Simulation summary

transition-state theory on rev-vdW-DF2//r²SCAN+rVV10 gives the reaction Ru(tmm)(CO)2* + H2 → RuH(CO)2(tmm·H)* (and then RuC6H8O2 leaves to the gas) on amorphous HfO2 with 6.7 OH per nm², carrying the product of Ru(tmm)(CO)3 → Ru(tmm)(CO)2* + CO (surface cell area 1.19 nm², p = 10 Pa) (remark: not checked against measurements; one patch of a glass that a learned potential made) a log10 of the rate constant of the reaction from the adsorbed state in s⁻¹ (250 °C) of 5.1.

optB88-vdW//r²SCAN+rVV10 predicts that the reaction O-H* + AlHMe2 → O-AlHMe* + CH4 (AlHMe2 = hydridodimethylaluminium) on amorphous SiO2 with 4.1 OH per nm² (1.45 nm² cell) (remark: not checked against measurements; one patch of a glass that a learned potential made; the slab has a lower form) has a reaction energy (from the separated reactants to the separated products) of -2.78 eV.

transition-state theory on r²SCAN+rVV10 predicts that the reaction C4H12NSi* → CH3* + C3H9NSi* at a full inhibitor layer of bis(dimethylamino)dimethylsilane (bound by SiMe2(NMe2)2 → SiC4H12N* + C2H6N*; 1.1 per nm²) on bare TiN(100) surface (surface cell area 1.78 nm²) (remark: this method missed its lab check on layers' densities and losses; with estimated vibrations) has a Arrhenius activation energy of the forward reaction (250 °C) of 1.69 eV, a log10 of the prefactor of the forward reaction in s⁻¹ (250 °C) of 13.0, a log10 of the rate constant of the forward reaction in s⁻¹ (250 °C) of -3.3 and a log10 of the forward rate per site in s⁻¹, ignoring the reverse reaction (250 °C) of -3.3.

transition-state theory on r²SCAN+rVV10 gives HfI4 adsorbed on a full inhibitor layer of butanethiol (bound by BuSH → C4H9S* + ½ H2; 6.1 per nm²) on clean W(110) surface (surface cell area 1.48 nm², p = 10 Pa) (remark: not checked against measurements; with estimated vibrations) a log10 of the equilibrium fractional coverage by the intact molecule, ignoring reactions (250 °C) of -10.7.

r²SCAN+rVV10 gives RuO4 adsorbed on a full inhibitor layer of (dimethylamino)dimethyl(octyl)silane (bound by SiMe2(nOct)(NMe2) → SiC12H28N* + ½ H2; 1.9 per nm²), less one molecule per cell, on clean Ru(0001) surface (surface cell area 1.57 nm²) (remark: not checked against measurements; the reference layer relaxed to a lower form) a molecular adsorption energy (negative if bound) of -4.35 eV.

rev-vdW-DF2//r²SCAN+rVV10 gives the reaction Ru(EtCp)2 → C14H17Ru* + H* (by C-H scission; Ru(EtCp)2 = bis(ethylcyclopentadienyl)ruthenium) at a full inhibitor layer of 1-hexene (bound by BuCHCH2 → C6H11* + ½ H2; 2.7 per nm²) on bare Cu(111) (1.48 nm² cell) (remark: not checked against measurements) a reaction energy (from the separated reactants to the adsorbed products) of 0.33 eV.